Simulation summary

bare cubic TaN(100), distorted, surface Ta atom (bonded to 5 N, and to N of the adsorbate; 0.5 Å below the adsorbate-free surface's top heavy atom) beside intact adsorbed N2, coverage 0.65 per nm² / r²SCAN ΔSCF on r²SCAN+rVV10 geometries (remark: its lab check passed, but had no case like this; the thin slab distorts; the surface is metastable, as it has a lower form; the slab is probably too thin, so it may be 0.4 eV off; its calibration, in a metal, may not carry over) / Ta 4f7/2 core-level binding energy relative to EF (calibrated against one experimental peak): 23.81 eV
bare Ta(110), surface Ta atom (bonded to 10 Ta, and to F of the adsorbate; 0.1 Å above the adsorbate-free surface's top heavy atom; one of 5 alike) beside reacted NF3 (split into N (on Ta) and 3 × F (on Ta)), coverage 0.81 per nm² / r²SCAN ΔSCF on r²SCAN+rVV10 geometries (remark: its lab check passed, but had no case like this; other products may be lower) / Ta 4f7/2 core-level binding energy relative to EF (calibrated against one experimental peak): 22.26 eV / EB(Ta 4f7/2) − EB(substrate Ta 4f7/2): 0.69 eV / Ta 4f7/2 CLS in the initial-state approximation, relative to the substrate peak: 0.80 eV / final-state component of the Ta 4f7/2 CLS (referenced to the substrate line): -0.11 eV